Simulation summary

Calculations on HgZnGeS4 (I-4) with r²SCAN yield a n(Ge 4p) per atom summed over filled states of 2.2, a n(S 3p) per atom summed over filled states of 4.8 and a barycentre of the filled part of the S 3p band referenced to the valence band edge Ev of -2.57 eV.
With r²SCAN, we obtain for Sr2ZnNbO6 (P21/c) a calculated density of 5.67 g/cm^3.